Simulation summary

CdCu15LaSr39O64 (P1, No. 1) by r2SCAN+U → net magnetic moment μ 0.0 Bohr magnetons per atom
In3Zr4K (P-4m2, No. 115) by r2SCAN+rVV10 (remark: the magnetic order is undecided) → net magnetic moment μ 0.0 Bohr magnetons per atom
Zr5TlC4Sb (R3m) by DFT (r2SCAN) → net magnetic moment μ 0.0 Bohr magnetons per atom
PaDyO4 (I41/a, No. 88) by DFT (r2SCAN) (remark: 4f moments left out) → net magnetic moment μ 0.0 Bohr magnetons per atom
C15 Ir2Ca by DFT (r2SCAN) → net magnetic moment μ 0.1 Bohr magnetons per atom
Mo3Cu2BaNa2O12 (I41/acd, No. 142) by DFT (r2SCAN) → net magnetic moment μ 0.0 Bohr magnetons per atom
tetragonal WSi2 (I4/mmm) by MS2 → net magnetic moment μ 0.0 Bohr magnetons per atom
ordered SrHf0.5Zr0.5O3 (R-3, No. 148) by PBE0 → net magnetic moment μ 0.0 Bohr magnetons per atom
GeSi (R-3m) by DFT (r2SCAN) → net magnetic moment μ 0.0 Bohr magnetons per atom
Re4C2N (P63/mmc, No. 194) by DFT (r2SCAN) → net magnetic moment μ 0.0 Bohr magnetons per atom
AlCo2Ti2Si (P21/m, No. 11) by DFT (r2SCAN) → net magnetic moment μ 0.0 Bohr magnetons per atom
UCr7Zn24N32 (Cm, No. 8) by DFT (r2SCAN) → net magnetic moment μ 0.0 Bohr magnetons per atom
TaZr2LiC2S2 (R-3m, No. 166) by DFT (r2SCAN) → net magnetic moment μ 0.0 Bohr magnetons per atom
W4MgLu7O24 (P1, No. 1) by r2SCAN+U (remark: the magnetic order is undecided) → net magnetic moment μ 0.0 Bohr magnetons per atom
B3AsO6 (P213, No. 198) by r2SCAN+rVV10 → net magnetic moment μ 0.0 Bohr magnetons per atom
RuLa2 (Pnma, No. 62) by DFT (r2SCAN) → net magnetic moment μ 0.0 Bohr magnetons per atom
IrLa2As2 (P63/mmc, No. 194) by r2SCAN+rVV10 (remark: the magnetic order is undecided) → net magnetic moment μ 0.1 Bohr magnetons per atom
ordered Hf0.2Ti0.8N (I4/mmm, No. 139) by DFT (r2SCAN) → net magnetic moment μ 0.0 Bohr magnetons per atom
PtNiBa2O6 (P21/m, No. 11) by DFT (r2SCAN) → net magnetic moment μ 0.0 Bohr magnetons per atom
Mg3(BO3)2 (Pnnm) by r2SCAN+rVV10 → net magnetic moment μ 0.0 Bohr magnetons per atom
AlGe8 (R-3m, No. 166) by DFT (r2SCAN) → net magnetic moment μ 0.0 Bohr magnetons per atom
LaBi10AuTa4O28 (P1) by DFT (r2SCAN) → net magnetic moment μ 0.0 Bohr magnetons per atom
ZnGe2Se3 (Pmmn, No. 59) by DFT (r2SCAN) → net magnetic moment μ 0.0 Bohr magnetons per atom
Tl3SbSe4 (I-43m, No. 217) by r2SCAN+rVV10 → net magnetic moment μ 0.0 Bohr magnetons per atom
N3SO2F (Cc) by r2SCAN+rVV10 → net magnetic moment μ 0.0 Bohr magnetons per atom
BaMnO3 (Pm-3m) by hybrid DFT (HSE06) (remark: the magnetic order is undecided) → net magnetic moment μ 0.0 Bohr magnetons per atom
ordered Rb0.5K0.5LiO (Pcca, No. 54) by r2SCAN+rVV10 → net magnetic moment μ 0.0 Bohr magnetons per atom
Bi7Y8Te9 (P-4m2, No. 115) by r2SCAN+rVV10 → net magnetic moment μ 0.0 Bohr magnetons per atom
Zn4ReN5 (I-4) by hybrid DFT (HSE06) → net magnetic moment μ 0.0 Bohr magnetons per atom
Sn15Zn16TeO48 (P1, No. 1) by r2SCANh → net magnetic moment μ 0.0 Bohr magnetons per atom
GaFe5 (Cmmm, No. 65) by DFT (r2SCAN) → net magnetic moment μ 2.2 Bohr magnetons per atom
NbBiO4 (Pnna, No. 52) by DFT (PBEsol) → net magnetic moment μ 0.0 Bohr magnetons per atom